First-principles data

Q: What does r2SCAN give for ZnHgP<sub>2</sub>O<sub>7</sub> in C2, #5?
A: The energy spacing of the two uppermost valence bands is 0.66 eV.

Task: estimate the r²SCAN + SOC result for RbInH2 in Cmcm.
Answer: electronic band gap at the r2SCAN+SOC level 1.20 eV